Simulation summary

Calculations on Pt2 Sb2 Sn1 Te1 (P2$_{1}$) with r²SCAN+rVV10 yield a crystallographic density D$_{x}$ of 10.66 g/cm³, a decomposition energy ΔE$_{d}$ (compound minus competing phases) of 3 meV atom⁻¹ and a cohesive energy of 4.52 eV/atom.
Calculations on Ag1 Te7 (C2) with HSE06 hybrid DFT yield a calculated minimum direct band gap of 0.92 eV.
With r2SCAN meta-GGA, we obtain for ZnSc2S4 (Fd-3m) a bulk modulus of 82 GPa.
With r²SCAN+rVV10, we obtain for Cu2ZnBeTe4 (I-42m) a magnetic moment per atom of 0.00 Bohr magnetons per atom.
With HSE06 hybrid DFT, we obtain for ZnBe3Te4 (P-43m) a calculated minimum direct band gap of 2.64 eV, a calculated fundamental gap including spin–orbit effects of 2.33 eV, a crystallographic density D$_{x}$ of 5.22 g/cm³ and a decomposition energy ΔE$_{d}$ (compound minus competing phases) of 23 meV atom⁻¹.
With r²SCAN+rVV10, we obtain for LiGaSiAs2Te (Cc) a magnetic moment per atom of 0.00 Bohr magnetons per atom.
With r²SCAN+rVV10, we obtain for Cd2 O1 Sc2 (P4/nmm) a crystallographic density D$_{x}$ of 5.92 g/cm³, a decomposition energy ΔE$_{d}$ (compound minus competing phases) of 71 meV atom⁻¹, a cohesive energy of 4.22 eV/atom and an electronic DOS g(E$_{F}$) of 0.33 per eV per atom.
With r2SCAN meta-GGA, we obtain for Ga1 Li2 Mg1 (P-43m) an E$_{f}$ of -0.26 eV/atom.
With HSE06, on the structure from r²SCAN, of the electrons alone, at long wavelengths, we obtain for CuMoO4 (Cm) an optical anisotropy Δn of 0.384 and an index of refraction (n) of 1.977.
With r2SCAN meta-GGA, we obtain for MgSi2O5 (P2/c) a magnetic moment per atom of 0.00 Bohr magnetons per atom.
With r2SCAN meta-GGA, we obtain for Al2 Hf1 (Fd-3m) a magnetic moment per atom of 0.00 Bohr magnetons per atom.
With r2SCAN meta-GGA, we obtain for N1 O3 S4 Ta1 Zr3 (C2/m) a shear modulus G of 89 GPa and a modulus of elasticity of 229 GPa.
With HSE06 hybrid DFT, we obtain for Bi1 Cs4 O6 Pb2 Tl1 (P2$_{1}$) an E$_{f}$ of -1.16 eV/atom.
Calculations on N5 Sc3 Zr2 (Immm) with r2SCAN meta-GGA yield an E$_{f}$ of -2.13 eV/atom.
Calculations on MgTiV2O8 (P-1) with r²SCAN+U yield a static ε$_{r}$ of 28.0.
With r2SCAN meta-GGA, we obtain for Rb3 Sb10 Sn6 Tl1 Zn7 (R3c) (temperature: 300) a phonon thermal conductivity κ$_{ph}$ in the direction where it is highest, from the Boltzmann equation with r2SCAN at room temperature of 0.42 W m-1 K-1, an isotopically pure average lattice thermal conductivity at room temperature (r2SCAN, BTE) of 0.42 W m-1 K-1, a relative weight of four-phonon processes in the scattering of heat-conducting phonons at room temperature (r2SCAN Boltzmann transport) of 19.0 %, a Λ$_{50}$ at room temperature (phonon BTE, r2SCAN) of 6.6 nm, a κ$_{L}$ along a at room temperature (BTE, r2SCAN) of 0.42 W m-1 K-1 and a r2SCAN lattice thermal conductivity κ$_{L}$ in the b direction at room temperature from the phonon Boltzmann equation of 0.42 W m-1 K-1.